Simulation summary

formula  symmetry  system  method  remark  result
monoclinic NaInP  C2/m, no. 12  Vac_P^0 center, 36-atom host supercell, chemical potentials taken from the elemental phases  DFT (PBEsol)  doubtful  E_form 1.3 eV
stannite Cu2CdSnS4  I-42m, no. 121  Be_Cd center, substitution level 1/4  hybrid DFT (HSE06)  -  computed E_gap (HOMO-LUMO) 1.072 eV
cubic MgYPdAg  F-43m, no. 216  (1 1 0) surface plane, 21.6 Å slab  DFT (r2SCAN)  -  ⟨dNN⟩ 2.871 angstrom; slab thickness between the outermost nuclei 19.58 angstrom; shortest interatomic distance 2.750 angstrom
orthorhombic Mg4PbSe5  Imm2, no. 44  -  DFT (PBEsol)  -  static dielectric constant ε0 9
rhombohedral ordered In0.5Ga0.5P  R-3m, no. 166  Vac_In^0 center, 32 atoms per supercell  DFT (r2SCAN)  doubtful: the moment doesn't fit the electron count, so bands are partly filled on this k-mesh  cell spin magnetic moment 0.556 μB; largest single-site spin moment (m_max) 0.069 μB
La4IrSe2S  P2/m  Cl substituting for Se (site 2 of 2), 1 in 8  r2SCAN+SOC  -  electronic DOS in a window of about ±0.4 eV centered on the Fermi energy 0.669 states/eV per atom
SrGe2I6  -  Vac_I^0 center (next to 3 Ge) in a sheet, 27 atoms per supercell  hybrid DFT (HSE06)  -  CBM depth below vacuum 4.1 eV
tetragonal CaCoPdGe2  I-4m2, no. 119  -  PET-OMat-S (machine-learned potential)  -  E_form -0.5 eV/atom
Rb6TeSF2  Fm-3m  -  hybrid DFT (HSE06)  -  V/N 32 Å^3/atom
CoCu2Al4  -  (100) film, about 12 Å thick (on the ordered crystal's own axes), with Sn for the outermost Al  DFT (PBEsol)  -  ⟨dNN⟩ 2.536 angstrom; vertical height h between the lowest and highest atoms 12.32 angstrom; distance from a substituent to the closest unsubstituted atom of the slab 2.595 angstrom
MoPd6Zn  P4/mmm  neutral Zn-on-Mo antisite, 32-atom cell  DFT (r2SCAN)  -  mean outward relaxation of the nearest neighbours around the defect 0.021 angstrom; maximum host-atom displacement Δr_max 0.031 angstrom
βII-Li2FeSiO4  -  Sb_Fe center, substitution level 1/4  DFT (PBEsol)  -  substitution energy 1.7 eV
tetragonal Rb4Mg4Bi3As  I4mm, no. 107  -  DFT (PBEsol)  -  V/N 34 Å^3/atom
rock-salt InSe  -  vanadium at the indium position, 25% V-doped  SCAN  -  electronic DOS in a window of about ±0.4 eV centered on the Fermi energy 0.431 states/eV per atom; spin polarization near EF 18.19 %; cell spin magnetic moment 2.933 μB; largest single-site spin moment (m_max) 2.658 μB
monoclinic Sr2PdGe2  C2/m, no. 12  -  DFT (r2SCAN)  -  V/N 26 Å^3/atom
monoclinic NbVMo3  C2/c, no. 15  Ti_Mo center (next to 7 Mo, 6 Nb and 1 V), substitution level 1/18  DFT (PBEsol)  -  substitution energy 0.0 eV
trigonal InGeO3  P-31m, no. 162  -  DFT (PBEsol)  -  me* 0.23 m_e
YSc2Ir3  P4/mmm  (110) surface, 4.6 Å film  PET-OMat-S (machine-learned potential)  -  specific surface energy 1.4 J m-2
monoclinic ordered Ag2CdSnTe3.5Se0.5  Cm, no. 8  dopants on mutually distant sites  revPBE0  doubtful: it includes the strain energy of another functional's geometry  pair binding energy (negative = bound) -0.019 eV
ErVO4  I41/a  (001) surface, 8.3 Å film  DFT (r2SCAN)  -  CBM depth below vacuum 4.8 eV
Pb3O4  P42/mbc  Cr substituting for Pb (6-fold site), 1 in 12  hybrid DFT (HSE06)  -  computed E_gap (HOMO-LUMO) 1.578 eV; cell spin magnetic moment 2 μB; largest single-site spin moment (m_max) 1.846 μB
trigonal Ru2CoAl3  P-3m1, no. 164  Ag_Ru center, substitution level 1/12  DFT (LDA)  doubtful: it includes the strain energy of another functional's geometry  substitution energy 0.6 eV
triclinic BiTaO4  P-1, no. 2  Mg_Bi center (site 1 of 2), substitution level 1/4  DFT (r2SCAN)  -  cell spin magnetic moment 1 μB; largest single-site spin moment (m_max) 0.216 μB
trigonal TlMnSbI6  P312, no. 149  H_i^0 center, 27 atoms per supercell  optB88-vdW  -  cell spin magnetic moment 14 μB; largest single-site spin moment (m_max) 4.552 μB
orthorhombic MgLa2Co2  Immm, no. 71  (0 1 0) surface plane, 8.6 Å slab  DFT (PBEsol)  -  electronic DOS in a window of about ±0.2 eV centered on the Fermi energy 1.205 states/eV per atom
orthorhombic Y2Co3RhB4C2  C222, no. 21  -  DFT (PBEsol)  -  E_form -0.5 eV/atom
monoclinic Ca3HfSn2N6  C2/m, no. 12  -  SevenNet-0 (machine-learned potential)  -  E_form -0.8 eV/atom
Zr2BTe  P63/mmc  (11-20) surface, 3.6 Å film  DFT (r2SCAN)  -  work function 4.4 eV
Ti2FePtSb2  I-42d  (110) surface, 8.5 Å film  hybrid DFT (HSE06)  -  specific surface energy 1.7 J m-2
RuPd7  Fm-3m  neutral Ru vacancy, 32-atom cell, Ru-rich  DFT (LDA)  doubtful: it includes the strain energy of another functional's geometry  E_form 0.8 eV
monoclinic PbGeN6Br2  Pm, no. 6  -  SevenNet-l3i5 (machine-learned potential)  -  V/N 20 Å^3/atom
rhombohedral AuSn2Sb  R3m, no. 160  (11-20) surface plane, 4.1 Å slab  r2SCAN+rVV10  -  computed band gap 0.0 eV